Simulation summary

Within r²SCAN+rVV10, the 10-cation-layer α-Ga2O3(10-10) slab (corundum, R-3c) in vacuum (top and bottom surfaces each with 7 H2O added per 67 Å², Miller indices of the 5.0 × 5.0 × 13.4 Å cell) (remark: not checked against measurements; some molecules are loosely bound and turn easily; sensitive to the arrangement of H) is found to have a cation sublattice layer spacing L7–L8 (L1 at the face with the higher vacuum level E_vac) of 1.448 Å, a cation sublattice layer spacing L8–L9 (L1 at the face with the higher vacuum level E_vac) of 1.427 Å and a cation sublattice layer spacing L9–L10 (L1 at the face with the higher vacuum level E_vac) of 1.475 Å.